PET-OMat-S (machine-learned potential) gives orthorhombic CoIr₄Ru₄ (Imm2) a formation energy of 0.02 eV per atom.
rVV10 gives an atomically thin sheet of trigonal Hf₂Se₆Ti (P3̄1m) (1L nanosheet) an electron affinity of 5.32 eV.